* Sn3O2F2 in Cmc21, #36: r2SCAN meta-GGA mean atomic volume 18.3 Å^3/atom
* InNb8O14 in Pbam, #55: r2SCAN meta-GGA (remark: the magnetic order is undecided) net magnetization 0.04 Bohr magnetons per atom
* (10-1)-oriented Cu2HgZn5Al2Te10 surface in C2, #5: r2SCAN+rVV10 specific surface energy 0.46 J m-2
* RaBa(O2)2 in Pnma, (401) surface: r2SCAN+rVV10 semilocal IP 4.02 eV, semilocal electron affinity χ = E_vac − EC 0.58 eV